Computed values

We ran vdW-DF2 on NiAuPb2 (P-3m1) (remark: without LO-TO splitting) and found that its ω_max(Γ) is 142 cm^-1.